Simulation summary

r²SCAN + SOC run on Mn3VSe8 (R-3m) finished: magnetic anisotropy constant = -1.07 MJ/m³, magnetic anisotropy energy = -0.43 meV per magnetic atom, spin magnetisation = 0.46 T
r²SCAN+rVV10 run on Zr3Bi2Sb (Cmcm) finished: unscreened plasma energy of free electrons = 2.33 eV, least unscreened plasma energy over polarisations = 2.18 eV, lowest plasmon = 16.77 eV, sunlight absorbed by an opaque piece = 49 %, daylight through a 10 nm film = 23 %, width of hyperbolic range = 0.00 eV
r2SCAN meta-GGA run on Sr2Pt3GeSi4 (P-4m2) finished: colour CIELAB (L*) = 80, colour CIELAB (a*) = 1, colour CIELAB (b*) = 9, colour CIELAB (C*) = 9
r²SCAN+rVV10 run on RaPuCl6 (R-3) finished: effective density of valence states at 300 K = 6.9e+20 per cm³, distance to the next valence band of its spin = 0.14 eV, distance to the valence top of the other spin = 0.66 eV